- perovskite SrTiO3 with 4 Sn for Ti in 8 formula units, one quasi-random cell, stress-free, space group Cc, pseudocubic axes a ≤ b ≤ c: r2SCAN+rVV10 (remark: this method missed its lab check; the cell is polar, so this may be a frozen ferroelectric's response; omits the quantum motion that keeps real SrTiO3 non-polar) soft-mode frequency along the a axis 35 cm-1, soft-mode frequency along the b axis 233 cm-1, soft-mode frequency along the c axis 233 cm-1, fractional soft-mode contribution to ε_ion along a 0.15, ratio of the soft-mode dielectric strength to the ionic permittivity along b 0.10, ratio of the soft-mode dielectric strength to the ionic permittivity along c 0.10